Ge(100) (2×1) reconstructed surface with every dimer atom capped by one H, reaction BuSH → SBu* + H* (by S-H scission; BuSH = butanethiol), lateral cell area: 1.28 nm² by r²SCAN+rVV10 => d(H–Ge) of the new bond in the product 1.53 Å, d(S–Ge) of the new bond in the product 2.22 Å
Si0.5Ge0.5(100)-(2×1):Cl (1 Cl per dimer atom), reaction Cl* + SiH2Cl2 → H* + SiHCl3, lateral cell area: 1.22 nm² by r²SCAN+rVV10 (remark: one random arrangement of the alloy) => d(H–Ge) of the new bond in the product 1.53 Å